Pd3PtAg2 (P21/m)
functional: r2SCAN
plasma energy ħω_p: 4.64 eV
√⟨v_F²⟩: 3.65 ×10⁵ m/s
bulk resistivity × electron mean free path: 9.89 ×10⁻¹⁶ Ω m²
minimum plasma frequency: 3.60 eV
maximum Drude plasma frequency: 5.76 eV
ρλ along the most favorable axis: 6.21 ×10⁻¹⁶ Ω m²

Mg$_{14}$ScY (P4/mmm)
functional: r2SCAN
second-order elastic constant C$_{11}$: 64.5 GPa
second-order elastic constant C$_{12}$: 29.0 GPa
second-order elastic constant C$_{13}$: 33.1 GPa
second-order elastic constant C$_{33}$: 54.4 GPa
second-order elastic constant C$_{44}$: 45.8 GPa
second-order elastic constant C$_{66}$: 33.8 GPa

monoclinic CoAlF5 (C2/m, no. 12)
functional: r2SCAN+U
magnetization M: 0.0 Bohr magnetons per atom

Tb2Ni12P7 (P-6)
functional: r2SCAN
ΔH$_{f}$: -0.8 eV per atom